According to DFT (r2SCAN), a dilute La dopant in hexagonal Cu3Sn [P63/mmc] (remark: it replaces Sn) has a heat of solution at saturation of 2.61 eV and a change of volume of 17.4 Å³ per solute atom.

At the DFT (r2SCAN) level, a dilute As dopant in orthorhombic Co3Ga2Ge [Cmmm] (remark: it replaces Ge) shows a heat of solution at saturation of 0.76 eV and a change of volume of 1.7 Å³ per solute atom.